## substitutional N at the O site in amorphous InGaZnO4 quenched at 270 K/ps, charge -1, as a nitride ion, with N bonded to Zn at 1.86 Å, Zn at 1.94 Å, In at 2.05 Å, In at 2.15 Å
DFT-r2SCAN results
remark: a learned potential made the glass
highest harmonic wavenumber of the defect's atoms, with the host held: 735 cm-1
Bader charge of that N: -1.51 e